Calculated properties

## TaNbPtAu in P4mm, tetragonal
r2SCAN meta-GGA results
formation energy: -0.37 eV per atom

## Sc3MgAu2 in Pmc21, orthorhombic
r2SCAN meta-GGA results
formation energy: -0.67 eV per atom

## CaCrOTe2 in C2/m
r2SCAN meta-GGA results
formation energy: -1.46 eV per atom

## C16H13N3 in P-1, triclinic
r2SCAN+rVV10 results
formation energy: 0.03 eV per atom

## Zr3SiO in Cmcm
r2SCAN meta-GGA results
formation energy: -1.64 eV per atom

## CuZnAl2 in R-3m, rhombohedral
r2SCAN meta-GGA results
formation energy: -0.05 eV per atom

## K3PS3 in P213
r2SCAN+rVV10 results
formation energy: -1.14 eV per atom

## NaCaCrCl6 in P-31c
r2SCAN+U+rVV10 results
formation energy: -1.99 eV per atom

## BaSrYNbO6 in F-43m
r2SCAN meta-GGA results
formation energy: -3.35 eV per atom

## RhGeTe in P21, monoclinic
r2SCAN meta-GGA results
formation energy: -0.41 eV per atom

## Ba2MgGa3Al4 in P-4m2, tetragonal
r2SCAN meta-GGA results
formation energy: -0.36 eV per atom

## Ca3Mg7Ga4 in C2/m, monoclinic
r2SCAN meta-GGA results
formation energy: -0.30 eV per atom

## RbMgAcBr6 in P-31c, trigonal
r2SCAN+rVV10 results
formation energy: -2.00 eV per atom

## Sr8Pd3Pt2 in Cmmm, orthorhombic
r2SCAN meta-GGA results
formation energy: -0.59 eV per atom

## Ba3Zn2In2 in C2/m, monoclinic
r2SCAN meta-GGA results
formation energy: -0.37 eV per atom

## C12H8S4 in P-1, triclinic
r2SCAN+rVV10 results
formation energy: 0.07 eV per atom